DFT results

hydroxylated α-cristobalite SiO2(101) (single silanols, 4.9 OH/nm²), intact adsorbed ZrBr4, adsorbed at a surface density of 0.61 × 10¹⁴ per cm² by r2SCAN on r2SCAN+rVV10 geometries -> shift of the vacuum level by the adsorbate (relative to the adsorbate-free surface) 0.32 eV